Computed values

Q: What does PBE give for MnAu4 (Pnma)?
A: The atomic volume is 17 Å³/atom.

Q: What does PBE give for Sc2Ni (I4/mcm)?
A: The atomic volume is 19 Å³/atom.